Al(acac)Cl* → Al(acac)* + Cl* on the Al/Ir-terminated IrAl(110) surface, acac: acetylacetonate; harmonic transition-state theory on RPBE//rev-vdW-DF2; log10(kf/s⁻¹) at 200 °C: 13.0; log10(kf/s⁻¹) at 300 °C: 13.1; log10(kf/s⁻¹) at 400 °C: 13.1; log10 of the site-normalized backward rate constant in s⁻¹ at unit coverages, 300 °C: 6.8
Si₂Cl₆* → 2 SiCl₃* on Ni/Si-terminated NiSi(111); harmonic transition-state theory on r2SCAN+rVV10//rev-vdW-DF2 (remark: the same calculation in rev-vdW-DF2 missed its lab check on barriers; only an estimate, as no saddle converged); log10(kf/s⁻¹) at 200 °C: 4.4; log10(kf/s⁻¹) at 300 °C: 5.8; log10(kf/s⁻¹) at 400 °C: 6.8; log10 of the site-normalized backward rate constant in s⁻¹ at unit coverages, 300 °C: -11.1; log10 γ at 300 °C, γ = reaction probability per gas-surface collision: -6.5
decomposition of surface-bound CH₂N to surface-bound HCN and hydrogen adatom on Mo(111); harmonic transition-state theory on r2SCAN+rVV10//rev-vdW-DF2 (remark: the same calculation in rev-vdW-DF2 missed its lab check on barriers); log10(kf/s⁻¹) at 200 °C: 9.7; log10(kf/s⁻¹) at 300 °C: 10.4; log10(kf/s⁻¹) at 400 °C: 10.8; log10 of the site-normalized backward rate constant in s⁻¹ at unit coverages, 300 °C: 3.6
cyclo[CH(SiCl₂)CHCHCHCH](ads) → cyclo[CH(SiCl)CHCHCHCH](ads) + Cl(ads) on the Si-terminated (111) surface of C54-TiSi₂; harmonic transition-state theory on RPBE//rev-vdW-DF2; log10(kf/s⁻¹) at 200 °C: 12.0; log10(kf/s⁻¹) at 300 °C: 12.2; log10(kf/s⁻¹) at 400 °C: 12.3; log10 of the site-normalized backward rate constant in s⁻¹ at unit coverages, 300 °C: 11.6
splitting of chemisorbed MoOBr₂ into adsorbed MoOBr and a bromine adatom on Si-terminated MoSi₂(112) with the tetragonal structure; harmonic transition-state theory on rev-vdW-DF2 (remark: this method missed its lab check on barriers; no saddle, as the path falls straight to the products); log10(kf/s⁻¹) at 200 °C: 13.0; log10(kf/s⁻¹) at 300 °C: 12.9; log10(kf/s⁻¹) at 400 °C: 12.9; log10 of the site-normalized backward rate constant in s⁻¹ at unit coverages, 300 °C: 7.3
TiHCl₃(ads) → TiCl₃(ads) + H(ads) on Al-terminated Al₃Ti(110); harmonic transition-state theory on r2SCAN+rVV10//rev-vdW-DF2 (remark: the same calculation in rev-vdW-DF2 missed its lab check on barriers; may include the slab's own magnetism); log10(kf/s⁻¹) at 200 °C: 6.6; log10(kf/s⁻¹) at 300 °C: 7.9; log10(kf/s⁻¹) at 400 °C: 8.8; log10 of the site-normalized backward rate constant in s⁻¹ at unit coverages, 300 °C: 9.7
the reaction CH3NH* → CH3N* + H* on Si-terminated TiSi(210) (axes b < c < a); harmonic transition-state theory on rev-vdW-DF2 (remark: this method missed its lab check on barriers); log10(kf/s⁻¹) at 200 °C: 6.7; log10(kf/s⁻¹) at 300 °C: 7.9; log10(kf/s⁻¹) at 400 °C: 8.7; log10 of the site-normalized backward rate constant in s⁻¹ at unit coverages, 300 °C: 2.1
decomposition of surface-bound CH₂NC to surface-bound CHNC and hydrogen adatom on Co(0001); harmonic transition-state theory on optB88-vdW//rev-vdW-DF2 (remark: the same calculation in rev-vdW-DF2 missed its lab check on barriers); log10(kf/s⁻¹) at 200 °C: 8.1; log10(kf/s⁻¹) at 300 °C: 8.9; log10(kf/s⁻¹) at 400 °C: 9.4; log10 of the site-normalized backward rate constant in s⁻¹ at unit coverages, 300 °C: 9.0
step in which adsorbed CHCHCH and adsorbed O react to give adsorbed CHCHC and adsorbed OH on Rh(211); harmonic transition-state theory on rev-vdW-DF2 (remark: this method missed its lab check on barriers); log10 of the forward rate constant in s⁻¹ at 200 °C, per site at unit coverages: 3.1; log10 of the forward rate constant in s⁻¹ at 300 °C, per site at unit coverages: 4.8; log10 of the forward rate constant in s⁻¹ at 400 °C, per site at unit coverages: 6.0; log10 of the site-normalized backward rate constant in s⁻¹ at unit coverages, 300 °C: -1.0
surface reaction TiI* → Ti* + I* on the Si/Ti-terminated Ti₅Si₃(0001) surface; harmonic transition-state theory on optB88-vdW//rev-vdW-DF2 (remark: the same calculation in rev-vdW-DF2 missed its lab check on barriers; the saddle has no imaginary mode on a rigid slab); log10(kf/s⁻¹) at 200 °C: 11.1; log10(kf/s⁻¹) at 300 °C: 11.3; log10(kf/s⁻¹) at 400 °C: 11.4
the reaction CH3N(CH2)CH3* → CH3N(CH2)CH2* + H* on Pt(111); harmonic transition-state theory on rev-vdW-DF2 (remark: this method missed its lab check on barriers); log10(kf/s⁻¹) at 200 °C: 8.5; log10(kf/s⁻¹) at 300 °C: 9.6; log10(kf/s⁻¹) at 400 °C: 10.4; log10 of the site-normalized backward rate constant in s⁻¹ at unit coverages, 300 °C: 7.5
the reaction Ta(CH3)4Cl* → Ta(CH3)3Cl* + CH3* on Al-terminated Al3Ta(110); harmonic transition-state theory on r2SCAN+rVV10//rev-vdW-DF2 (remark: the same calculation in rev-vdW-DF2 missed its lab check on barriers; the barrier may be too low, as DFT didn't follow the whole path); log10(kf/s⁻¹) at 200 °C: 12.4; log10(kf/s⁻¹) at 300 °C: 12.5; log10(kf/s⁻¹) at 400 °C: 12.6; log10 of the site-normalized backward rate constant in s⁻¹ at unit coverages, 300 °C: 2.7
H abstraction from adsorbed cyclo[CH(CH₂CH₃)CH₂CH₂CH₂CH₂] giving adsorbed cyclo[C(CH₂CH₃)CH₂CH₂CH₂CH₂] and adsorbed H on Ru/Si-terminated CsCl-type RuSi(110); harmonic transition-state theory on r2SCAN+rVV10//rev-vdW-DF2 (remark: the same calculation in rev-vdW-DF2 missed its lab check on barriers); log10(kf/s⁻¹) at 200 °C: -1.9; log10(kf/s⁻¹) at 300 °C: 0.6; log10(kf/s⁻¹) at 400 °C: 2.3; log10 of the site-normalized backward rate constant in s⁻¹ at unit coverages, 300 °C: 6.8; log10 γ at 300 °C, γ = reaction probability per gas-surface collision: -9.0
CC(O)O* → CO₂* + C* on Ru(101̄5); harmonic transition-state theory on RPBE//rev-vdW-DF2; log10(kf/s⁻¹) at 200 °C: 3.6; log10(kf/s⁻¹) at 300 °C: 5.4; log10(kf/s⁻¹) at 400 °C: 6.7; log10 of the site-normalized backward rate constant in s⁻¹ at unit coverages, 300 °C: 6.4
the reaction Ti(NH)Br3* → Ti(NH)Br2* + Br* on N/Ti-terminated TiN(100); harmonic transition-state theory on rev-vdW-DF2 (remark: this method missed its lab check on barriers); log10(kf/s⁻¹) at 200 °C: 6.0; log10(kf/s⁻¹) at 300 °C: 7.2; log10(kf/s⁻¹) at 400 °C: 8.0; log10 of the site-normalized backward rate constant in s⁻¹ at unit coverages, 300 °C: 10.2
step in which adsorbed CH₂CHCH₂ and adsorbed O react to give adsorbed CH₂CCH₂ and adsorbed OH on Ir(211); harmonic transition-state theory on r2SCAN+rVV10//rev-vdW-DF2 (remark: the same calculation in rev-vdW-DF2 missed its lab check on barriers; a much lower path may exist); log10 of the forward rate constant in s⁻¹ at 200 °C, per site at unit coverages: -10.5; log10 of the forward rate constant in s⁻¹ at 300 °C, per site at unit coverages: -6.5; log10 of the forward rate constant in s⁻¹ at 400 °C, per site at unit coverages: -3.7; log10 of the site-normalized backward rate constant in s⁻¹ at unit coverages, 300 °C: -2.6
the reaction AlH3Br* → AlH2Br* + H* on Al/Sc-terminated Al3Sc(111); harmonic transition-state theory on rev-vdW-DF2 (remark: this method missed its lab check on barriers; the saddle has no imaginary mode on a rigid slab; the saddle is mainly another motion than the bond's breaking); log10(kf/s⁻¹) at 200 °C: 11.7; log10(kf/s⁻¹) at 300 °C: 11.6; log10(kf/s⁻¹) at 400 °C: 11.6; log10 of the site-normalized backward rate constant in s⁻¹ at unit coverages, 300 °C: 7.7
Ta(HBr)(NH)Br₂* → Ta(NH)Br₂* + HBr* on the N-terminated ε-TaN(101̄1) surface; harmonic transition-state theory on optB88-vdW//rev-vdW-DF2 (remark: the same calculation in rev-vdW-DF2 missed its lab check on barriers); log10(kf/s⁻¹) at 200 °C: 8.4; log10(kf/s⁻¹) at 300 °C: 9.1; log10(kf/s⁻¹) at 400 °C: 9.6; log10 of the site-normalized backward rate constant in s⁻¹ at unit coverages, 300 °C: 3.9
MoF₆* + H* → MoF₅* + HF* on the Mo/N-terminated β-Mo₂N(001) surface; harmonic transition-state theory on r2SCAN+rVV10//rev-vdW-DF2 (remark: the same calculation in rev-vdW-DF2 missed its lab check on barriers; may include the slab's own magnetism; the saddle has no imaginary mode on a rigid slab; a lower path, on which other bonds change too, may exist); log10 of the forward rate constant in s⁻¹ at 200 °C, per site at unit coverages: -5.9; log10 of the forward rate constant in s⁻¹ at 300 °C, per site at unit coverages: -3.0; log10 of the forward rate constant in s⁻¹ at 400 °C, per site at unit coverages: -1.0
splitting of chemisorbed CH₃CHCH₂N(CH₃)CH₃ into adsorbed CH₃N(CH₃)CH₂CHCH₂ and a hydrogen adatom on Al-terminated θ-CuAl₂(001); harmonic transition-state theory on r2SCAN+rVV10//rev-vdW-DF2 (remark: the same calculation in rev-vdW-DF2 missed its lab check on barriers); log10(kf/s⁻¹) at 200 °C: -2.5; log10(kf/s⁻¹) at 300 °C: 0.2; log10(kf/s⁻¹) at 400 °C: 2.2; log10 of the site-normalized backward rate constant in s⁻¹ at unit coverages, 300 °C: 4.0
the reaction SiF2* → SiF* + F* on Co/Si-terminated CoSi(100); harmonic transition-state theory on rev-vdW-DF2 (remark: this method missed its lab check on barriers); log10(kf/s⁻¹) at 200 °C: 4.4; log10(kf/s⁻¹) at 300 °C: 5.8; log10(kf/s⁻¹) at 400 °C: 6.7; log10 of the site-normalized backward rate constant in s⁻¹ at unit coverages, 300 °C: 11.0; log10 γ at 300 °C, γ = reaction probability per gas-surface collision: 0.0
reaction ScI3* + H* → ScI2* + HI* on Sc/Si-terminated ScSi(010) (axes c < a < b); harmonic transition-state theory on r2SCAN+rVV10//rev-vdW-DF2 (remark: the same calculation in rev-vdW-DF2 missed its lab check on barriers; close to its periodic image, so may depend on the cell's size; no saddle, and the path may rise further); log10 of the forward rate constant in s⁻¹ at 200 °C, per site at unit coverages: -17.3; log10 of the forward rate constant in s⁻¹ at 300 °C, per site at unit coverages: -11.7; log10 of the forward rate constant in s⁻¹ at 400 °C, per site at unit coverages: -7.8; log10 of the site-normalized backward rate constant in s⁻¹ at unit coverages, 300 °C: 13.1
reaction ZrI4* → ZrI3* + I* on Si-terminated ZrSi2(021) (axes c < a < b); harmonic transition-state theory on r2SCAN+rVV10//rev-vdW-DF2 (remark: the same calculation in rev-vdW-DF2 missed its lab check on barriers); log10(kf/s⁻¹) at 200 °C: 11.7; log10(kf/s⁻¹) at 300 °C: 11.8; log10(kf/s⁻¹) at 400 °C: 11.9; log10 of the site-normalized backward rate constant in s⁻¹ at unit coverages, 300 °C: 3.8; log10 γ at 300 °C, γ = reaction probability per gas-surface collision: 0.0
the reaction SiH2Cl2* → SiH2Cl* + Cl* on Ni-terminated δ-Ni2Si(100) (axes b < a < c); harmonic transition-state theory on optB88-vdW//rev-vdW-DF2 (remark: the same calculation in rev-vdW-DF2 missed its lab check on barriers; it probably has a faster way to split); log10(kf/s⁻¹) at 200 °C: 6.6; log10(kf/s⁻¹) at 300 °C: 7.6; log10(kf/s⁻¹) at 400 °C: 8.4; log10 of the site-normalized backward rate constant in s⁻¹ at unit coverages, 300 °C: 4.2; log10 γ at 300 °C, γ = reaction probability per gas-surface collision: 0.0
the reaction SiCl2N(CH3)2* → N(CH3)2* + SiCl2* on Si-terminated NiSi2(111); harmonic transition-state theory on optB88-vdW//rev-vdW-DF2 (remark: the same calculation in rev-vdW-DF2 missed its lab check on barriers); log10(kf/s⁻¹) at 200 °C: 6.0; log10(kf/s⁻¹) at 300 °C: 7.0; log10(kf/s⁻¹) at 400 °C: 7.6; log10 of the site-normalized backward rate constant in s⁻¹ at unit coverages, 300 °C: 7.9
HCOOH* dissociation into HCO* and OH* on W(110); harmonic transition-state theory on r2SCAN+rVV10//rev-vdW-DF2 (remark: the same calculation in rev-vdW-DF2 missed its lab check on barriers); log10(kf/s⁻¹) at 200 °C: 10.8; log10(kf/s⁻¹) at 300 °C: 11.3; log10(kf/s⁻¹) at 400 °C: 11.6; log10 of the site-normalized backward rate constant in s⁻¹ at unit coverages, 300 °C: -4.2; log10 γ at 300 °C, γ = reaction probability per gas-surface collision: 0.0
the reaction Ir(C2H4)2(Cp)* + H* → Ir(C2H4)2* + CpH* on Si-terminated IrSi(011) (axes b < a < c); harmonic transition-state theory on RPBE//rev-vdW-DF2 (remark: an adsorbed state has a lower form, perhaps behind a barrier; the path may rise further; only an estimate, as no saddle converged); log10 of the forward rate constant in s⁻¹ at 200 °C, per site at unit coverages: 0.0; log10 of the forward rate constant in s⁻¹ at 300 °C, per site at unit coverages: 2.5; log10 of the forward rate constant in s⁻¹ at 400 °C, per site at unit coverages: 4.2
HCHO(ads) → HCO(ads) + H(ads) on RhAl(110) with mixed Al/Rh termination; harmonic transition-state theory on r2SCAN+rVV10//rev-vdW-DF2 (remark: the same calculation in rev-vdW-DF2 missed its lab check on barriers); log10(kf/s⁻¹) at 200 °C: 9.8; log10(kf/s⁻¹) at 300 °C: 10.5; log10(kf/s⁻¹) at 400 °C: 10.9; log10 of the site-normalized backward rate constant in s⁻¹ at unit coverages, 300 °C: 6.5; log10 γ at 300 °C, γ = reaction probability per gas-surface collision: 0.0
CH₃N(CH₂)CH₂C(CH₃)(O)O* dissociation into CH₃N(CH₂)CH₂* and CH₃C(O)O* on Cu(111); harmonic transition-state theory on rev-vdW-DF2 (remark: this method missed its lab check on barriers); log10(kf/s⁻¹) at 200 °C: 8.2; log10(kf/s⁻¹) at 300 °C: 9.3; log10(kf/s⁻¹) at 400 °C: 10.0; log10 of the site-normalized backward rate constant in s⁻¹ at unit coverages, 300 °C: 3.0
reaction Al(CH3)3* → Al(CH3)2* + CH3* on Al-terminated RuAl(100) precovered with 2.5 acac per nm², 1.61 nm² cell, acac: acetylacetonate; harmonic transition-state theory on rev-vdW-DF2 (remark: this method missed its lab check on clean surfaces' barriers; may be too fast, as any rise to the separated fragments isn't counted); log10(kf/s⁻¹) at 200 °C: -3.8; log10(kf/s⁻¹) at 300 °C: -1.0; log10(kf/s⁻¹) at 400 °C: 0.9; log10 of the reactive sticking probability at 300 °C, assuming no blocking by the layer: -7.1
elementary step WCl₆(ads) + H(ads) → WCl₅(ads) + HCl(ads) on tetragonal WSi₂(112) with Si termination; harmonic transition-state theory on RPBE//rev-vdW-DF2 (remark: only an estimate, as no saddle converged); log10 of the forward rate constant in s⁻¹ at 200 °C, per site at unit coverages: -0.1; log10 of the forward rate constant in s⁻¹ at 300 °C, per site at unit coverages: 2.1; log10 of the forward rate constant in s⁻¹ at 400 °C, per site at unit coverages: 3.7; log10 of the site-normalized backward rate constant in s⁻¹ at unit coverages, 300 °C: 7.8
SiH₃CH₃* → CH₃* + SiH₃* over the Si-terminated (011) facet of RhSi (MnP-type structure, b < a < c); harmonic transition-state theory on r2SCAN+rVV10//rev-vdW-DF2 (remark: the same calculation in rev-vdW-DF2 missed its lab check on barriers); log10(kf/s⁻¹) at 200 °C: -8.4; log10(kf/s⁻¹) at 300 °C: -4.7; log10(kf/s⁻¹) at 400 °C: -2.1; log10 of the site-normalized backward rate constant in s⁻¹ at unit coverages, 300 °C: -14.5; log10 γ at 300 °C, γ = reaction probability per gas-surface collision: -15.5